Compound  Symmetry  Case  Functional  Remark  Result
Ba3FeSn2O9  P-3m1  +1.6% uniaxial strain along [11-20]  optPBE-vdW  -  atomic volume 14.1 Å³/atom
Li2BeSi  F-43m  -  GGA-PBEsol  -  atomic volume 11.6 Å³/atom
HfTi3O8  Immm  -0.8% uniaxial strain parallel to [100]  GGA-PBEsol  -  reciprocal of the direction-averaged inverse hole effective mass 2.751 m0; E_strain 0.855 meV atom⁻¹; σ (uniaxial, tension positive) -3.159 GPa
Co6AgCu  C2/m  -  HSE  doubtful: the cell isn't fully relaxed  atomic volume 12.9 Å³/atom
Fe11Si  Cmmm  magnetic ordering: ferromagnetic  r²SCAN  doubtful  E_f -0.08 eV atom⁻¹
WS2  -  sheet, biaxial in-plane strain ε = +1%  GLLB-SC  -  computed minimum direct band gap 2.189 eV
Cs3FeSe4  I4/mmm  -  HSE  not the ground state; doubtful: two programs disagree under PBEsol  maximum site-projected spin moment 3.415 Bohr magnetons
Ti3NbCo2  P4/mmm  -  GGA-PBEsol  without LO-TO splitting  highest optical phonon frequency at Γ 323 cm⁻¹
Ba4Si3O10  I4/mmm  -  SevenNet-0 (machine-learned potential)  -  atomic volume 12.6 Å³/atom
SrPdO3  P63/mmc  -  vdW-DF3-opt1  -  CBM effective mass 0.91 m0
TaNb2W4Cu  R-3m  -  r²SCAN  -  bulk modulus B 241 GPa
NbCoSn  P-62m  -  r²SCAN  doubtful: the average over energy may be far from the value at the Fermi level itself, and can even change the other way  density of states N(E) averaged over approximately E_F ± 0.2 eV 0.719 states/eV per atom